{"formula": "ordered Fr2KI2.5Br0.5", "sg": "C2/m", "xc": "HSE", "remark": "doubtful: it includes the strain energy of another functional's geometry", "Fr2KI3–Fr2KBr3 mixing energy (P-3m1 endmembers as reference) [meV/atom]": 1.720}